First-principles data

[HSE06] α-cristobalite silicon dioxide(001) surface, d_slab = 8.8 Å: electron affinity = 3.85 eV [experiment: SiO2 (amorphous): electron affinity 0.9 eV (298 K)]
[r2SCAN] NiHfP₂ (P4/nmm, no. 129), Au_Ni defect, substituted fraction x = 1/8: lattice constant a = 3.594 Å, lattice constant c = 8.955 Å, mean distance from the doped site to its 8 nearest neighbours = 2.514 Å, change in volume per atom = 2.231 %